Simulation summary

Task: estimate the PBEsol result for Hf2Au (I4/mmm) (+1.5% biaxial strain in the (001) plane, other dimensions held).
Answer: density of states within about 0.2 eV of the Fermi level 0.381 states/eV per atom, mean Fermi velocity 4.640 10⁵ m/s, energy relative to the unstrained cell 8.408 meV/atom and mean in-plane stress, positive in tension 4.403 GPa

Q: What does PBE give for tetragonal W-Ni-Cu-Al compound WNiCuAl (P4mm) (same cell size and shape as TiNiCuAl)?
A: The density of states within about 0.2 eV of the Fermi level is 0.593 states/eV per atom, the mean Fermi velocity is 4.345 10⁵ m/s, the Drude plasma energy (mean over directions) is 5.250 eV, the Drude plasma energy (in the basal plane) is 5.564 eV, the Drude plasma energy (along c) is 4.560 eV and the resistivity times mean free path, ρλ (mean over directions) is 9.456 10⁻¹⁶ Ω m².